Simulation summary

Measurements on ZnO (P63mc) find an electron mobility of 200 cm²/(V s) (wurtzite, bulk), an electron mobility of 150 cm²/(V s) (in the basal plane) and an electron mobility of 167 cm²/(V s) (along c). Within PBEsol on HSE06 bands+SOC, zincite (zinc oxide) is found to have an isotropic average of the electron mobility at T = 300 K of 315.6 cm² V⁻¹ s⁻¹, a μ$_{e}$ in the basal plane at 300 K of 340.2 cm² V⁻¹ s⁻¹, a μ$_{e}$ along c at 300 K of 266.4 cm² V⁻¹ s⁻¹, an average in-plane electron mobility at 300 K (strain plane) of 340.2 cm² V⁻¹ s⁻¹ and an electron mobility perpendicular to the strained plane at 300 K of 266.4 cm² V⁻¹ s⁻¹.

Within DFT-LDA, TiSiC2 [P3m1] (+2% uniaxial strain along [0001]) is found to have an average volume per atom of 11 Å³ per atom.